## Si(100)-(2×1):H with one H per dimer Si atom, one impact of a neutral 50 eV Ar atom, incident along the normal, on a line that passes 1.92 Å from Si 1.2 Å below the top and 0.14 Å from Si 2.5 Å below the top, slab at 0 K
r2SCAN molecular dynamics results
remark: one trajectory, not a mean
minimum over time of the distance from the projectile to the nearest H atom: 2.74 Å
minimum over time of the distance from the projectile to the nearest Si atom: 1.38 Å
maximum recoil energy Er,max of Si slab atoms: 36.47 eV
maximum recoil energy Er,max of H slab atoms: 0.09 eV